DFT results

Compound & Space group & Case & Theory & Remark & Result \\
\hline
CaY$_2$Se$_4$ & P2/m & neutral Ca interstitial (Ca$_{i}$), supercell of 28 atoms & rev-vdW-DF2 & doubtful & net spin moment of the cell 0.332 μB; largest spin moment on one atom 0.030 μB \\
ZrVSi$_2$O$_7$ & C2 & neutral H interstitial defect (H$_{i}$), supercell of 33 atoms & PBEsol+SOC & - & net spin moment of the cell 7.999 μB; largest spin moment on one atom 2.371 μB; largest orbital moment on one atom, in size 0.064 μB \\
LiBH4 & Ama2 & Ge substituting for B, 1 in 8 & PBEsol+D3 & - & net spin moment of the cell 1 μB; largest spin moment on one atom 0.127 μB \\
monoclinic LaTaO4 & P21/c & Cd substituting for Ta, 1 in 4 & DFT-LDA & - & net spin moment of the cell 1 μB; largest spin moment on one atom 0.428 μB \\
calcium dialuminate (CaAl$_4$O$_7$) & C2/c & substitutional C impurity at the O site (C$_{O}$) (site 1 of 4), site fraction 1/28 & r²SCAN & - & net spin moment of the cell 2 μB; largest spin moment on one atom 1.040 μB \\
Ca$_4$MgS$_5$ & Immm & neutral vacant Ca site (Vac$_{Ca}$) (site 2 of 2), supercell of 30 atoms & optB88-vdW & doubtful & net spin moment of the cell 0.452 μB; largest spin moment on one atom 0.102 μB \\
wolframite-type gallium tantalate & - & substitutional Li impurity at the Ga site (Li$_{Ga}$), site fraction 1/4 & PBEsol+SOC & - & net spin moment of the cell 1.999 μB; largest spin moment on one atom 0.258 μB; largest orbital moment on one atom, in size 0.003 μB \\
zinc-blende aluminum phosphide & F$\bar{4}$3m & substitutional vanadium impurity at the Al site, site fraction 1/27 & WC & - & net spin moment of the cell 2 μB; largest spin moment on one atom 1.700 μB \\
Sr2CaMoO6 & P21/c & Ta substituting for Mo, 1 in 4 & GGA-PBEsol & - & net spin moment of the cell 1 μB; largest spin moment on one atom 0.142 μB \\
Rb$_2$MgCdF$_6$ & Fm$\bar{3}$m & substitutional Cu impurity at the Cd site (Cu$_{Cd}$), site fraction 1/4 & r²SCAN+D4 & - & net spin moment of the cell 1 μB; largest spin moment on one atom 0.805 μB \\
V$_2$Si$_2$O$_7$ & Fd$\bar{3}$m & substitutional S impurity at the O site (S$_{O}$) (next to 4 V), site fraction 1/28 & GGA-PBEsol & - & net spin moment of the cell 16 μB; largest spin moment on one atom 1.664 μB \\
lead(II,IV) oxide (Pb$_3$O$_4$) & Pbam & substitutional Nb impurity at the Pb site (Nb$_{Pb}$) (site 1 of 2), site fraction 1/12 & OFR2 & doubtful & net spin moment of the cell 0.500 μB; largest spin moment on one atom 0.111 μB \\
CoS2Cl2 & C2/m & P substituting for S (3-fold site), 1 in 12 & DD-RSH-CAM & - & net spin moment of the cell 1 μB \\
Bi$_2$Ge$_3$O$_9$ & P6$_3$/m & substitutional Zn impurity at the Bi site (Zn$_{Bi}$), site fraction 1/4 & GGA-PBEsol & doubtful: the moment doesn't fit the electron count, so bands are partly filled on this k-mesh & net spin moment of the cell 0.777 μB; largest spin moment on one atom 0.088 μB \\
KNa$_2$BiBr$_6$ & R3 & neutral K interstitial (K$_{i}$), supercell of 30 atoms & GGA-PBEsol & - & net spin moment of the cell 1 μB; largest spin moment on one atom 0.396 μB \\
In$_6$N$_5$As & P3m1 & neutral vacant In site (Vac$_{In}$) (site 3 of 6), supercell of 36 atoms & MS0 & doubtful: the moment doesn't fit the electron count, so bands are partly filled on this k-mesh & net spin moment of the cell 1.375 μB; largest spin moment on one atom 0.385 μB \\
tetragonal lead monoxide & P4/nmm & Er replacing Pb, 1 in 16 & rVV10 & doubtful & net spin moment of the cell 2.789 μB; largest spin moment on one atom 2.584 μB \\
chalcopyrite AgAlS2 & I-42d & Ti substituting for Al, 1 in 8 & r²SCAN & - & net spin moment of the cell 0.999 μB; largest spin moment on one atom 0.858 μB \\
laitakarite (Bi$_4$Se$_3$) & - & substitutional Cr impurity at the Bi site (Cr$_{Bi}$) (6-fold site), site fraction 1/16 & optPBE-vdW & doubtful: the moment doesn't fit the electron count, so bands are partly filled on this k-mesh & net spin moment of the cell 3.439 μB; largest spin moment on one atom 3.246 μB \\
PdAu2Cu4Sn5 & P3m1 & Mn substituting for Cu (site 1 of 4), 1 in 12 & r²SCAN & doubtful & net spin moment of the cell 3.36 μB \\
IrRh & R$\bar{3}$m & substitutional Co impurity at the Ir site (Co$_{Ir}$), site fraction 1/16 & GGA-PBEsol & doubtful & net spin moment of the cell 1.896 μB \\
CoPd$_2$Ni$_9$ & P4/mmm & neutral vacant Ni site (Vac$_{Ni}$) (site 2 of 4), supercell of 48 atoms & GGA-PBEsol & doubtful & net spin moment of the cell 32.42 μB \\
BaNiO3 & P63mc & Rh substituting for Ni, 1 in 6 & r²SCAN & doubtful & net spin moment of the cell 1 μB; largest spin moment on one atom 0.609 μB \\
lithium gold nitride Li7AuN2 & Cmmm & neutral v_Au, 40-atom simulation cell & PBEsol+SOC & doubtful: the moment doesn't fit the electron count, so bands are partly filled on this k-mesh & net spin moment of the cell 0.519 μB; largest spin moment on one atom 0.016 μB \\
VTaO$_4$ & C2/m & neutral vacant Ta site (Va$_{Ta}$), supercell of 36 atoms & r²SCAN+rVV10 & - & net spin moment of the cell 7 μB; largest spin moment on one atom 1.393 μB \\
strontium molybdate (SrMoO$_4$) & C2/c & substitutional Au impurity at the Mo site (Au$_{Mo}$), site fraction 1/4 & LAK & - & net spin moment of the cell 3 μB; largest spin moment on one atom 0.567 μB \\
β-lithium hexafluorovanadate(III) & - & neutral vanadium antisite on the Li site (site 5 of 5), supercell of 60 atoms & WC & - & net spin moment of the cell 16 μB; largest spin moment on one atom 1.885 μB \\
LiFeC$_2$O$_6$ & R$\bar{3}$ & substitutional S impurity at the O site (S$_{O}$), site fraction 1/24 & SOGGA & not the ground state & net spin moment of the cell 20 μB; largest spin moment on one atom 4.025 μB \\
yttrium manganese aluminum sulfide Y3MnAlS7 & P6_3 & Bi_S defect (site 3 of 3), 1 of 14 replaced & r²SCAN & not the ground state & net spin moment of the cell 9 μB; largest spin moment on one atom 4.221 μB \\
rhombohedral bismuth ferrite & - & substitutional Ga impurity at the Fe site (Ga$_{Fe}$), site fraction 1/8 & GGA-PBEsol & - & net spin moment of the cell 5 μB; largest spin moment on one atom 3.606 μB \\
ZrCoZn & P31m & substitutional Au impurity at the Co site (Au$_{Co}$) (9-fold site), site fraction 1/9 & GGA-PBEsol & doubtful & net spin moment of the cell 0.900 μB \\
Hf3Si3N8 & C2 & In substituting for Si (site 2 of 2), 1 in 6 & DFT-LDA & - & net spin moment of the cell 1 μB; largest spin moment on one atom 0.208 μB \\